Computed values

* amorphous mixed oxide of indium, gallium and zinc in the atomic proportions 2:1:3, Zn atom (bonded to 3 O and 1 H; to 4 O without the defect; 1.84 Å from the defect) at an O vacancy holding one H (charge -1; as H on metal; the missing O was bonded to 2 In and 2 Zn; nearest metals Zn at 1.7 Å, In at 1.8 Å, Zn at 2.0 Å, In at 2.4 Å and In at 3.5 Å): LAK on r2SCAN geometries (remark: such values missed their lab check; a learned potential made the glass; it may ionize in a larger cell; metals trap two of the electrons, and in HSE06 such forms are almost never as stable as charge +1) electric quadrupole interaction constant C_Q(⁶⁷Zn) 34.8 MHz
* amorphous mixed oxide of indium, gallium and zinc in the atomic proportions 1:1:4, Zn atom (bonded to 4 O; 2.94 Å from the defect) at an O vacancy with one H 4.2 Å away (charge -1; as H on metal; the missing O was bonded to 4 Zn; the metals nearest to the vacant site are Zn at 1.5 Å, Zn at 1.7 Å, In at 2.1 Å, Zn at 2.7 Å and Zn at 3.3 Å): HSE06 on r2SCAN geometries (remark: such values missed their lab check; a learned potential made the glass; it may ionize in a larger cell; metals trap two of the electrons, and in HSE06 such forms are almost never as stable as charge +1) electric quadrupole interaction constant C_Q(⁶⁷Zn) -15.1 MHz
* Ga-Zn-O in the amorphous phase (Ga:Zn at. ratio 1:5), Zn atom (bonded to 4 O; 3.65 Å from the defect) at interstitial H (charge -1; as H on metal; nearest metals Zn at 1.7 Å, Ga at 1.8 Å, Zn at 2.2 Å, Zn at 3.0 Å and Zn at 3.1 Å): LAK on r2SCAN geometries (remark: such values missed their lab check; a learned potential made the glass; usually not the lowest form at this charge) electric quadrupole interaction constant C_Q(⁶⁷Zn) 25.6 MHz
* In-Zn-O in the amorphous phase (In:Zn at. ratio 1:2), Zn atom (neighbours O at 1.94, 1.99, 2.01 and 2.41 Å; H at 1.63 Å; nearest metal In at 2.95 Å; 1.63 Å from the defect) at an O vacancy with one H 2.6 Å away (charge -1; as H on metal; the missing O was bonded to 2 In and 1 Zn; the metals nearest to the vacant site are Zn at 1.7 Å, In at 1.7 Å, In at 1.9 Å, In at 3.2 Å and Zn at 3.7 Å): r2SCAN (remark: such values missed their lab check; a learned potential made the glass; metals trap two of the electrons, and in HSE06 such forms are almost never as stable as charge +1) electric quadrupole interaction constant C_Q(⁶⁷Zn) -8.7 MHz, asymmetry parameter of the nuclear quadrupole interaction 0.75
* In-Zn-O in the amorphous phase (In:Zn at. ratio 1:5), Zn atom (bonded to 4 O at 1.93 to 2.06 Å) (the lower in coupling of 2 such), pristine, quenched model 4: HSE06 on r2SCAN geometries (remark: such values missed their lab check; a learned potential made the glass) electric quadrupole interaction constant C_Q(⁶⁷Zn) 17.2 MHz
* In-Zn-O in the amorphous phase (In:Zn at. ratio 5:1), Zn atom (bonded to 4 O at 1.87 to 2.20 Å), pristine, quenched model 6: r2SCAN (remark: such values missed their lab check; a learned potential made the glass) electric quadrupole interaction constant C_Q(⁶⁷Zn) 39.0 MHz, asymmetry parameter of the nuclear quadrupole interaction 0.07
* In-Zn-O in the amorphous phase (In:Zn at. ratio 1:3), Zn atom (bonded to 4 O; 2.43 Å from the defect) at an O vacancy holding two H (charge +2; as one H on metal and a hydroxyl; the missing O was bonded to 1 In and 3 Zn; nearest metals In at 1.9 Å, Zn at 2.2 Å, Zn at 2.2 Å, Zn at 2.3 Å and In at 3.3 Å): HSE06 on r2SCAN geometries (remark: such values missed their lab check; a learned potential made the glass) electric quadrupole interaction constant C_Q(⁶⁷Zn) -19.2 MHz
* Ga-Zn-O in the amorphous phase (Ga:Zn at. ratio 1:2), Zn atom (bonded to 3 O; to 4 O without the defect; 3.26 Å from the defect) at an O vacancy (charge +2; the missing O was bonded to 3 Zn; nearest metals Zn at 1.8 Å, Zn at 1.9 Å, Ga at 3.0 Å, Ga at 3.1 Å and Ga at 3.2 Å): HSE06 on r2SCAN geometries (remark: such values missed their lab check; a learned potential made the glass; includes a lasting rearrangement of the glass) electric quadrupole interaction constant C_Q(⁶⁷Zn) 53.6 MHz
* amorphous mixed oxide of indium, gallium and zinc in the atomic proportions 5:1:6, Zn atom (neighbours O at 1.92, 2.00 and 2.01 Å; H at 1.56 Å; nearest metal In at 2.89 Å; 1.56 Å from the defect) at interstitial H (charge -1; as H on metal; nearest metals Zn at 1.6 Å, In at 2.0 Å, Zn at 2.4 Å, Zn at 2.6 Å and Zn at 3.2 Å): HSE06 on r2SCAN geometries (remark: such values missed their lab check; a learned potential made the glass; usually not the lowest form at this charge; includes a lasting rearrangement of the glass) electric quadrupole interaction constant C_Q(⁶⁷Zn) -24.5 MHz, asymmetry parameter of the nuclear quadrupole interaction 0.47
* amorphous In-Ga-Zn oxide (In:Ga:Zn = 1:3:6), Zn atom (bonded to 4 O; 3.83 Å from the defect) at an O vacancy holding one H (charge +1; as H on metal; the missing O was bonded to 2 Ga and 1 Zn; nearest metals Ga at 1.8 Å, Ga at 1.8 Å, Zn at 2.6 Å, Zn at 3.2 Å and Ga at 3.4 Å): r2SCAN (remark: such values missed their lab check; a learned potential made the glass) electric quadrupole interaction constant C_Q(⁶⁷Zn) 12.0 MHz, asymmetry parameter of the nuclear quadrupole interaction 0.89
* amorphous Ga-Zn oxide (Ga:Zn = 1:1), Zn atom (bonded to 4 O; 3.62 Å from the defect) at an O vacancy holding one H (charge -1; as H on metal; the missing O was bonded to 1 Ga and 2 Zn; nearest metals Zn at 1.5 Å, Zn at 2.1 Å, Ga at 2.7 Å, Ga at 2.9 Å and Ga at 3.4 Å): LAK on r2SCAN geometries (remark: such values missed their lab check; a learned potential made the glass; metals trap two of the electrons) electric quadrupole interaction constant C_Q(⁶⁷Zn) -19.1 MHz
* amorphous mixed oxide of indium, gallium and zinc in the atomic proportions 1:4:1, Zn atom (bonded to 5 O; 3.83 Å from the defect) at interstitial H (charge -1; as H on metal; nearest metals Ga at 1.6 Å, Zn at 1.8 Å, Ga at 2.8 Å, Ga at 2.9 Å and In at 3.1 Å): LAK on r2SCAN geometries (remark: such values missed their lab check; a learned potential made the glass; usually not the lowest form at this charge; includes a lasting rearrangement of the glass) electric quadrupole interaction constant C_Q(⁶⁷Zn) 19.0 MHz
* In-Zn-O in the amorphous phase (In:Zn at. ratio 2:1), Zn atom (bonded to 4 O and 1 H; to 4 O without the defect; 1.84 Å from the defect) at an O vacancy holding one H (charge -1; as H on metal; the missing O was bonded to 3 In and 1 Zn; nearest metals In at 1.9 Å, In at 2.1 Å, In at 2.6 Å, Zn at 2.7 Å and In at 2.9 Å): LAK on r2SCAN geometries (remark: such values missed their lab check; a learned potential made the glass; it may ionize in a larger cell; metals trap two of the electrons, and in HSE06 such forms are almost never as stable as charge +1) electric quadrupole interaction constant C_Q(⁶⁷Zn) 36.2 MHz
* In-Zn-O in the amorphous phase (In:Zn at. ratio 1:1), Zn atom (neighbours O at 1.92, 1.94 and 1.95 Å; H at 1.65 Å; nearest metal In at 2.90 Å; 1.65 Å from the defect) at an O vacancy holding one H (charge +1; as H on metal; the missing O was bonded to 3 In and 1 Zn; nearest metals Zn at 1.8 Å, In at 2.2 Å, In at 2.3 Å, In at 2.8 Å and In at 2.9 Å): HSE06 on r2SCAN geometries (remark: such values missed their lab check; a learned potential made the glass) electric quadrupole interaction constant C_Q(⁶⁷Zn) -12.3 MHz, asymmetry parameter of the nuclear quadrupole interaction 0.52
* Ga-Zn-O in the amorphous phase (Ga:Zn at. ratio 2:1), Zn atom (with a share of the trapped electrons; neighbours O at 2.06, 2.09 and 2.10 Å; nearest metal Ga at 2.41 Å; 1.31 Å from the defect) at an O vacancy (charge 0; the missing O was bonded to 2 Ga and 1 Zn; nearest metals Zn at 1.3 Å, Ga at 1.6 Å, Ga at 2.8 Å, Ga at 3.2 Å and Ga at 3.5 Å): r2SCAN (remark: such values missed their lab check; a learned potential made the glass; includes a lasting rearrangement of the glass) electric quadrupole interaction constant C_Q(⁶⁷Zn) -18.1 MHz, asymmetry parameter of the nuclear quadrupole interaction 0.36